First-principles data

1. wurtzite gallium mononitride [P6_3mc, no. 186], pair made of a Mg dopant on a Ga site and a Mg dopant on a Ga site (MgGa–MgGa), charge -1, spin 1/2, about Cs symmetry, nucleus: Ga with 4 N at 1.93 to 1.95 Å, 1.93 Å from the atom with the most spin, mean of 2 alike: HSE e²qQ/h for ⁶⁹Ga 6.61 MHz, ηQ 0.67, N↑ − N↓ in the atom's Voronoi cell -0.007 electrons, s contribution to the site's PAW-sphere spin magnetisation -0.005 electrons, atomic p spin population ρp (PAW sphere) -0.012 electrons, d contribution to the site's PAW-sphere spin magnetisation 0.009 electrons